Computed values

Task: estimate the PBEsol result for Br4TlY (010) in Cmmm (slab thickness = 15.7 Å).
Answer: VBM depth below vacuum 6.42 eV

Task: estimate the SevenNet-0 (machine-learned potential) result for AlCu3In2O6 (100) in C2/m (slab thickness = 7.0 Å).
Answer: surface energy γ 1.51 J/m^2

Q: What does PET-OMat-S (machine-learned potential) give for Mn3Fe2Pt3Ni4 in Pm (remark: not the ground state)?
A: The GH is 109.1 GPa, the E_VRH is 258.1 GPa, the highest zone-center phonon frequency of the computed cell is 264.2 cm^-1, the energy of mixing ΔE_mix (reference states: Fe5Pt3Ni4 and Mn5Pt3Ni4, both in space group Pm) is 7.617 meV per atom, the Poisson's ratio (Voigt–Reuss–Hill average) is 0.183 and the aggregate compressional wave velocity VP is 4.718 km s⁻¹.

Task: estimate the PBE result for CdHgZnTe3 in Imm2 (remark: doubtful: the gap is so narrow that the bands may be crossed or inverted).
Answer: calculated minimum vertical band gap 0.120 eV

Q: What does PET-OMat-S (machine-learned potential) give for the (001) surface of brezinaite (Cr3S4) in C2/m (5.4 Å film)?
A: The surface energy γ is 0.98 J/m^2.

Q: What does revPBE give for B2 AgSc (110) in Pm-3m (slab thickness = 12.0 Å) (remark: doubtful: it includes the strain energy of another functional's geometry)?
A: The surface energy γ is 1.04 J/m^2.

Q: What does PBEsol give for IrRu (11-20) in P-6m2 (slab thickness = 4.1 Å)?
A: The surface energy γ is 3.58 J/m^2.

Q: What does LDA give for YSc3In2N6 in C2/m?
A: The cell volume per atom is 12.0 Å3/atom.

Q: What does LDA give for ordered Cd0.4Zn0.6S0.8Se0.2 in R3m?
A: The average electron effective mass is 0.12 mₑ.

Task: estimate the HSEsol result for InN4Sc2Y (100) in I4/mmm (slab thickness = 7.0 Å).
Answer: VBM depth below vacuum 4.19 eV

Task: estimate the r²SCAN result for the Hf_{Nb} defect (3-fold site) in C3Nb4Si MAX phase (12.5% Hf doping) (remark: doubtful).
Answer: density of electronic states g(E) within roughly 0.4 eV on either side of the Fermi level 0.350 states/eV per atom

Q: What does PBE give for a (001)-oriented surface of zinc metastannate (ZnSnO3) in C2/m (slab thickness = 18.0 Å)?
A: The electron affinity χ is 6.39 eV.

Q: What does PBEsol give for the (10-10) surface of hcp Tc in P63/mmc (4.7 Å film)?
A: The density of electronic states g(E) within roughly 0.2 eV on either side of the Fermi level is 1.164 states/eV per atom.

Q: What does r²SCAN give for α-gallium?
A: The density of electronic states g(E) within roughly 0.2 eV on either side of the Fermi level is 0.190 states/eV per atom.

Q: What does PBEsol give for rutile-type silicon dioxide (001) (slab thickness = 9.4 Å)?
A: The electron affinity χ is 4.24 eV.
In experiments on SiO2 (amorphous), the electron affinity is 0.9 eV (300 K, approximate).

Task: estimate the PET-MAD-S 1.6 (machine-learned potential) result for the V_{Hg}⁰ defect in CsCl-type HgLa (32-site supercell, μ_Hg at the Hg-rich limit).
Answer: energy of formation 1.63 eV

Task: estimate the r²SCAN result for a (100) thin film of Ni5Pd (thickness ≈ 8 Å, indexed as {110} in the underlying cubic cell).
Answer: total magnetic moment per atom 0.71 μB/atom

Task: estimate the MACE-MPA-0 (machine-learned potential) result for a 2D slab of ordered GaSe0.625S0.375.
Answer: E_form -0.62 eV per atom

Q: What does RPBE give for the Hg_{Ga} defect in IGZO (InGaZnO4) in R3m (1 of 4 replaced) (remark: doubtful: it includes the strain energy of another functional's geometry)?
A: The ΔE_sub is 4.89 eV.

Task: estimate the PBEsol result for KTiO3 in Pmm2.
Answer: density of electronic states g(E) within roughly 0.4 eV on either side of the Fermi level 0.530 states/eV per atom

Q: What does PBEsol give for a neutral Cl interstitial in tetragonal CsAuCl3 perovskite in I4/mmm (30-atom cell)?
A: The maximum atomic displacement in the host lattice is 2.379 Å.

Task: estimate the r²SCAN result for Fe2Ni in Immm.
Answer: density of electronic states g(E) within roughly 0.2 eV on either side of the Fermi level 0.651 states/eV per atom, mean Fermi velocity ⟨vF⟩ 3.956 10⁵ m/s, spin polarization near the Fermi level -61.17 % and largest on-site spin moment 2.872 μB

Q: What does PBE give for the (110) surface of SiSe2 in I-42d (6.3 Å film)?
A: The surface energy γ is 0.45 J/m^2.

Task: estimate the GLLB-SC result for a (001)-oriented surface of barium carbonate (BaCO3) in Pnma (slab thickness = 17.7 Å).
Answer: calculated minimum vertical band gap 7.944 eV

Q: What does SCAN give for Zr2SnPtS8 in C2/m?
A: The calculated minimum vertical band gap is 1.271 eV.

Q: What does PBE give for the V_{S}⁰ defect (site 2 of 3) in HfS3SeSn in P3m1 (supercell size: 24 atoms, reference: pure elements) (remark: doubtful: it includes the strain energy of another functional's geometry)?
A: The energy of formation is 3.75 eV.

Q: What does r²SCAN give for thallium metavanadate (TlVO3) in Pbcm?
A: The cell volume per atom is 16.7 Å3/atom.

Q: What does optB88-vdW give for the (100) surface of HfZrGe2 in Pmmn (4.0 Å film) (remark: doubtful: it includes the strain energy of another functional's geometry)?
A: The surface energy γ is 1.69 J/m^2.

Q: What does PBEsol give for a (11-20) thin film of ordered InP0.5Sb0.5 (~8 Å thick, indexed on the ordered crystal's axes)?
A: The density of electronic states g(E) within roughly 0.2 eV on either side of the Fermi level is 0.386 states/eV per atom.

Q: What does EAM (force field) give for Co2CuPt (110) in Pmmm (slab thickness = 8.4 Å)?
A: The surface energy γ is 2.22 J/m^2.

Q: What does LDA give for the Fe_{Mo} defect in ordered W0.5Mo0.5S2 in P-6m2 (1 of 4 replaced)?
A: The total spin magnetic moment of the cell is 2 μB and the largest on-site spin moment is 1.638 μB.

Task: estimate the rev-vdW-DF2 result for a sheet of Zn3CdCl8 in R-3m (2 layers).
Answer: electron affinity χ 3.97 eV